r2SCAN meta-GGA gives Co3Fe3Si2 (R3m, #160) a mean atomic volume of 10.8 A^3/atom.
r²SCAN+rVV10 gives Na15Ba12MoAs16 (Cm) a ΔHf of -0.93 eV atom⁻¹.
r2SCAN meta-GGA predicts that the BaNiO2(131) surface (Cmcm, #63) (spin-unpolarized) (remark: may be polar) has an E_surf of 1.10 J m-2.
r2SCAN meta-GGA predicts that MgOsO4 (P21/c) has a calculated band gap of 0.00 eV.